Calculated properties

HSE06 gives V_Ga near the interface of Al2SiO5 with the (0001) face of GaN (6.1 Å into the GaN from interface 1 (Ga-face (0001) GaN against Al2SiO5), site bonded to 4 N) (remark: one site in one model; the defect moves or rebonds away from this site; not converged with the cell's size; this method missed its lab check) a transition level above valence band of GaN (+3/+2) of 0.98 eV, a transition level below conduction band of GaN (+3/+2) of 2.23 eV, a transition level above valence band of amorphous Al2SiO5 (+3/+2) of 1.76 eV and a transition level below conduction band of amorphous Al2SiO5 (+3/+2) of 3.95 eV.

TASK predicts that F on N's site with added H near the interface of Al2O3 on GaN(0001) (6.2 Å into the GaN from interface 1, the Ga face, (0001), of GaN against Al2O3) (remark: one site in one model; one charge is only metastable; its depth differs with its charge; the same calculation in HSE06 missed its lab check) has a transition level above valence band of GaN (+2/+1) of -0.56 eV.